Simulation summary

Compound, Symmetry, Functional, Formation energy [eV/atom]
CaZnC3, P6/mmm, PBEsol, -0.17
MoSnO2F4, P-421m, r2SCAN, -2.36